DFT results

formula & space group & case & method & remark & formation enthalpy [eV] \\
\hline
Ru$_5$Si$_3$ & P6$_3$/mcm, #193 & neutral missing ruthenium atom (v$_{Ru}$) (14-fold site), 32-atom cell, Ru-rich & PET-OMat-S (machine-learned potential) & - & 0.04 \\
V$_{12}$Ga$_3$Sn & Pmmm, #47 & neutral missing vanadium atom (Va$_{V}$) (site 4 of 5), 32-atom cell, from the pure elements & SevenNet-0 (machine-learned potential) & - & 1.21 \\
CoPdZn6 & P4/mmm & neutral Pd vacancy, 32-atom cell, from the pure elements & DFT (r2SCAN) & - & 1.63 \\
La$_6$GeP$_2$Te$_3$ & P$\bar{1}$, #2 & neutral missing tellurium atom (v$_{Te}$) (site 1 of 2), 36-atom cell, from the pure elements & SG4 & doubtful: it includes the strain energy of another functional's geometry & 3.98 \\